Computed values

Task: estimate the r2SCAN+SOC result for a Nb-for-Ta substitution in TaW6Mo [P4/mmm, No. 123] (1 out of 4).
Answer: near-Fermi-level density of states (DOS, window half-width ≈ 0.4 eV) 0.370 states/eV per atom